DFT results

dried amorphous SiO2, with strained, exposed Si and 1.4 free OH per nm², Zr atom (bonded to 4 N, and to O of the surface) of intact adsorbed Zr(NMe2)4, coverage 0.69 per nm² by PBEsol ΔSCF on r²SCAN+rVV10 geometries (remark: not checked against measurements; one small patch, and a learned potential made the glass; the surface is metastable, as it has a lower form; less sure for a transition metal in a compound) → core-level Zr 3d5/2 binding-energy shift (relative to Zr bonded to 4 N in gaseous Zr(NMe2)4) 1.90 eV
monoclinic HfO2 [P21/c, No. 14], complex formed by a Mg dopant on a Hf site and a Nb dopant on a Hf site (MgHf–NbHf), charge -2, spin 1/2, about C1 symmetry, nucleus: Nb with 7 O at 1.92 to 2.31 Å, part of the defect and with the most spin by r²SCAN on HSE06 geometries (remark: not checked against measurements) → quadrupole coupling eQVzz/h of ⁹³Nb 119 MHz